| crystal | space group | theory | energy of formation [eV per atom] |
|---|---|---|---|
| cubic Rh3Ge | Pm-3m | GGA-PBE | -0.20 |
| cubic MgAgAs | F-43m | HSEsol | -0.28 |
| cubic Ba2TbSbO6 | Fm-3m | HSE | -2.74 |
| fresnoite-type K2V3O8 | - | r²SCAN+U | -2.46 |